* rock-salt CaSe [Fm-3m]: B3LYP (remark: of the electrons alone, at long wavelengths) refractive index n 2.20, birefringence 0.000; vs measured: refractive index 2.274 (B1, at 589 nm)